DFT results

film of F4̄3m GaP(110) on R3̄m KLaO₂(101̄4) | r2SCAN+rVV10 | work of separation (WoS) 0.635 J m⁻² | minimum interfacial distance 1.85 Å | interfacial dipole energy 1.99 eV
film of Ima2 Sr₂In₂O₅(100) on I4̄2d CuGaSe₂(101) | r2SCAN+rVV10 | work of separation (WoS) 1.29 J m⁻² | minimum interfacial distance 1.82 Å | interfacial dipole energy -0.347 eV
film of P6̄m2 LiPd(101̄0) on I4₁/amd Sn(100), lattice match 3 | r2SCAN+rVV10 | work of separation (WoS) 2.52 J m⁻² | minimum interfacial distance 2.62 Å | work function of LiPd minus that of Sn 0.422 eV
NiAl(110) on Ti-ended Ti2SC(0001) (211 MAX structure) | r2SCAN+rVV10 | interfacial cleavage energy 3.98 J m⁻² | interfacial work of adhesion (bounded above by 2γ of the metal) 3.98 J m⁻² | equilibrium contact angle 6.99 ° | separation between the metal and substrate slabs 2.31 Å